DFT results

MgBr$_{2}$ (magnesium bromide) (P$\bar{3}$m1, no. 164), calculated at 300 K
functional: r²SCAN+rVV10
median speed (heat carriers along the worst direction): 1.4 km/s
median lifetime (heat carriers along the worst direction): 21 ps

In$_{2}$MgP$_{2}$ (P6$_{3}$/mmc, no. 194), calculated at 300 K
functional: r²SCAN
cubic forces at classical thermal displacements percent of harmonic: 21
four phonon percent of heat carrying phonons scattering: 9
tunnelling percent of conductivity: 8